Task: estimate the r2SCAN meta-GGA result for W2Ir5Pt in Amm2, orthorhombic.
Answer: permittivity at 633 nm (ε1) 16 and permittivity at 633 nm (ε2) 29